Simulation summary

When ScPuNSe2 in P4/nmm is calculated with r2SCAN, the E_f is -1.8 eV/atom.
We ran r2SCAN + spin-orbit coupling on CoKRbO3 in #11 and found that its Co orbital moment for magnetization along [1 0 −0.82] is 0.044 Bohr magnetons.
We ran r2SCAN on NdAu2Ge2 in I4/mmm and found that its electric field gradient (EFG) Vzz at gold nuclei is -9.03 ×10²¹ V/m², its quadrupole asymmetry parameter for gold is 0.00, its magnitude of the Au quadrupole coupling constant is 119 MHz and its maximum gold nuclear quadrupole resonance (NQR) frequency is 59.7 MHz.
We ran r2SCAN on the Mössbauer hyperfine parameters of 193Ir in IrRh2Zr in #123 and found that its ΔEQ(Ir) is -1.49 mm/s, its electric field gradient (EFG) Vzz at iridium nuclei is -9.67 ×10²¹ V/m² and its quadrupole asymmetry parameter for iridium is 0.00.
When BSeF in #160 (absolute temperature 600 K) is calculated with r2SCAN+rVV10, the Γ_4ph as a percentage of Γ_total for heat-carrying phonons is 36 and the 100 × κC/(κP + κC) is 2.
When the Mössbauer hyperfine parameters of 193Ir in IrBa2N2 in #139 is calculated with r2SCAN, the ΔEQ(Ir) is -11.68 mm/s, the electric field gradient (EFG) Vzz at iridium nuclei is -75.8 ×10²¹ V/m² and the quadrupole asymmetry parameter for iridium is 0.00.
When Ca_Na in double perovskite Ca2NaIO6 (chemical potentials set by the host's decomposition products) is calculated with r2SCAN with HSE06 band edges, the defect formation energy with EF halfway between the VBM and CBM is 0.19 eV.
When Bi2Se3 monolayer on a Bi (01-12) electrode is calculated with r2SCAN+rVV10 with HSE06 band edges (remark: this method failed a lab check: a barrier's change between two contacts, against spectra), the barrier height ΦBn is -0.865 eV and the barrier height ΦBp is 1.637 eV.